| Formula | System | Theory | Remark | Result |
|---|---|---|---|---|
| Ge(100)-2×1:H, with a single H on every dimer atom | methylsilane adsorbed, 1.28 nm² cell, gas at 10 Pa | transition-state theory on ωB97M-V//r2SCAN+rVV10 | not checked against measurements | log10(equilibrium coverage) of the molecularly adsorbed species at 250 °C, as a fraction of sites and with reactions neglected -8.2 |
| Si(100)-2×1:H, with a single H on every dimer atom | tricarbonyl(trimethylenemethane)ruthenium adsorbed on a full inhibitor layer of butylphosphonic acid (bound by BuPO3H2 + H* → PC4H10O3* + H2; 5.1 per nm²), less one molecule per cell,, 1.18 nm² cell, gas at 10 Pa | transition-state theory on r2SCAN+rVV10 | not checked against measurements; with estimated vibrations | log10(equilibrium coverage) of the molecularly adsorbed species at 250 °C, as a fraction of sites and with reactions neglected -8.5 |
| monoclinic ZrO<sub>2</sub>(-111), hydroxylated (4.5 bridging OH per nm²) | tetrakis(dimethylamido)hafnium adsorbed on a full inhibitor layer of acetylacetone (enol) (bound by Hacac + OH* → C5H7O2* + H2O; 3.0 per nm²), 1.33 nm² cell, gas at 10 Pa | transition-state theory on HSE06-D3(BJ)//r2SCAN+rVV10 | not checked against measurements; with estimated vibrations | log10(equilibrium coverage) of the molecularly adsorbed species at 250 °C, as a fraction of sites and with reactions neglected -9.8 |
| amorphous SiO2 with 4.1 OH per nm² | tetraisopropoxohafnium adsorbed on a full inhibitor layer of bis(dimethylamino)dimethylsilane (bound by SiMe2(NMe2)2 + H* → SiC4H12N* + C2H7N; 2.1 per nm²), less one molecule per cell,, 1.45 nm² cell, gas at 10 Pa | transition-state theory on HSE06-D3(BJ)//r2SCAN+rVV10 | not checked against measurements; crowded by its periodic images; one patch of a glass that a learned potential made; the reference layer relaxed to a lower form; the slab has a lower form; with estimated vibrations | log10(equilibrium coverage) of the molecularly adsorbed species at 250 °C, as a fraction of sites and with reactions neglected -4.2 |
| wurtzite CoO(0001) with 5.7 bridging OH per nm² (a model of cobalt's native oxide) | H2O adsorbed on a full inhibitor layer of acetylacetone (enol) (bound by Hacac + OH* → C5H7O2* + H2O; 2.8 per nm²), 1.40 nm² cell, gas at 10 Pa | transition-state theory on HSE06-D3(BJ)//r2SCAN+rVV10 | r2SCAN+rVV10 missed its lab check on layers' densities and losses; includes a rearrangement of the surface | log10(equilibrium coverage) of the molecularly adsorbed species at 250 °C, as a fraction of sites and with reactions neglected -4.3 |
| bare W(110) | MoOF4 adsorbed on a full inhibitor layer of acetylacetone (enol) (bound by Hacac → C5H7O2* + ½ H2; 2.7 per nm²), 1.48 nm² cell, gas at 10 Pa | transition-state theory on r2SCAN+rVV10 | not checked against measurements; the adsorbed precursor is ionized, so this holds only at about one per cell; with estimated vibrations | log10(equilibrium coverage) of the molecularly adsorbed species at 400 °C, as a fraction of sites and with reactions neglected -4.2 |
| amorphous Al<sub>2</sub>O<sub>3</sub> with 7.2×10¹⁴ OH/cm² | MoO2Cl2 adsorbed on a full inhibitor layer of hexafluoroacetylacetone (enol) (bound by Hhfac + OH* → C5HO2F6* + H2O; 2.7 per nm²), less one molecule per cell,, 1.11 nm² cell, gas at 10 Pa | transition-state theory on optB88-vdW//r2SCAN+rVV10 | not checked against measurements; one patch of a glass that a learned potential made; the slab has a lower form; with estimated vibrations | log10(equilibrium coverage) of the molecularly adsorbed species at 400 °C, as a fraction of sites and with reactions neglected -9.8 |
| bare Mo(110) | tetrakis(dimethylamido)molybdenum adsorbed on a full inhibitor layer of (dimethylamino)trimethylsilane (bound by SiMe3(NMe2) → SiC5H14N* + ½ H2; 2.0 per nm²), less one molecule per cell,, 1.54 nm² cell, gas at 10 Pa | transition-state theory on r2SCAN+rVV10 | not checked against measurements; with estimated vibrations | log10(equilibrium coverage) of the molecularly adsorbed species at 250 °C, as a fraction of sites and with reactions neglected 0.0 |
| amorphous HfO<sub>2</sub> with 6.7×10¹⁴ OH/cm² | methoxo(methyl)bis(methylcyclopentadienyl)hafnium adsorbed on a full inhibitor layer of acetylacetone (enol) (bound by Hacac + OH* → C5H7O2* + H2O; 3.3 per nm²), less one molecule per cell,, 1.19 nm² cell, gas at 10 Pa | transition-state theory on optB88-vdW//r2SCAN+rVV10 | not checked against measurements; one patch of a glass that a learned potential made; with estimated vibrations | log10(equilibrium coverage) of the molecularly adsorbed species at 250 °C, as a fraction of sites and with reactions neglected -5.0 |
| amorphous Si<sub>3</sub>N<sub>4</sub> surface with 4.3 NH<sub>2</sub> nm⁻² and 4.3 NH nm⁻² | tricarbonyl(2,3-dimethylbutadiene)ruthenium adsorbed on a full inhibitor layer of butanal (bound by butanal → C4H8O*; 0.9 per nm²), 1.16 nm² cell, gas at 10 Pa | transition-state theory on HSE06-D3(BJ)//r2SCAN+rVV10 | not checked against measurements; one patch of a glass that a learned potential made; the slab has a lower form; with estimated vibrations | log10(equilibrium coverage) of the molecularly adsorbed species at 250 °C, as a fraction of sites and with reactions neglected -7.0 |
| amorphous Ta<sub>2</sub>O<sub>5</sub> with 4.7×10¹⁴ OH/cm² | tetrakis(dimethylamido)hafnium adsorbed on a full inhibitor layer of bis(dimethylamino)dimethylsilane (bound by SiMe2(NMe2)2 + H* → SiC4H12N* + C2H7N; 3.1 per nm²), less one molecule per cell,, 1.27 nm² cell, gas at 10 Pa | transition-state theory on HSE06-D3(BJ)//r2SCAN+rVV10 | not checked against measurements; one patch of a glass that a learned potential made; the slab has a lower form; with estimated vibrations | log10(equilibrium coverage) of the molecularly adsorbed species at 250 °C, as a fraction of sites and with reactions neglected -6.9 |
| clean Ru(0001) | bis(ethylcyclopentadienyl)ruthenium adsorbed on a full inhibitor layer of butanoic acid (bound by nPrCOOH → C4H7O2* + ½ H2; 6.3 per nm²), 1.57 nm² cell, gas at 10 Pa | transition-state theory on r2SCAN+rVV10 | not checked against measurements; with estimated vibrations | log10(equilibrium coverage) of the molecularly adsorbed species at 250 °C, as a fraction of sites and with reactions neglected -10.0 |
| clean Cu(111) | RuO4 adsorbed on a full inhibitor layer of ethanethiol (bound by EtSH → C2H5S* + ½ H2; 6.1 per nm²), 1.48 nm² cell, gas at 10 Pa | transition-state theory on optB88-vdW//r2SCAN+rVV10 | not checked against measurements; each molecule is taken to wait as the bound ion; the adsorbed precursor is ionized, so this holds only at about one per cell; with estimated vibrations | log10(equilibrium coverage) of the molecularly adsorbed species at 250 °C, as a fraction of sites and with reactions neglected -2.6 |
| 4H-SiC(0001) with 1 ML of OH (one atop each surface Si) | tricarbonyl(trimethylenemethane)ruthenium adsorbed, 0.98 nm² cell, gas at 10 Pa | transition-state theory on optB88-vdW//r2SCAN+rVV10 | not checked against measurements; on the hexagonally stacked one of this polytype's two terraces | log10(equilibrium coverage) of the molecularly adsorbed species at 250 °C, as a fraction of sites and with reactions neglected -8.2 |
| clean Co(0001) | bis(cyclopentadienyl)cobalt adsorbed on a full inhibitor layer of (dimethylamino)trimethylsilane (bound by SiMe3(NMe2) → SiC5H14N* + ½ H2; 2.0 per nm²), less one molecule per cell,, 1.47 nm² cell, gas at 10 Pa | transition-state theory on optB88-vdW//r2SCAN+rVV10 | not checked against measurements; with estimated vibrations | log10(equilibrium coverage) of the molecularly adsorbed species at 250 °C, as a fraction of sites and with reactions neglected -0.4 |
| AlN(0001) slab in which three of every four top aluminum atoms carry NH<sub>2</sub> and the fourth carries NH<sub>3</sub> | trimethoxy(propyl)silane adsorbed, 1.00 nm² cell, gas at 10 Pa | transition-state theory on r2SCAN+rVV10 | not checked against measurements; the polar slab has an unscreened field | log10(equilibrium coverage) of the molecularly adsorbed species at 250 °C, as a fraction of sites and with reactions neglected -7.0 |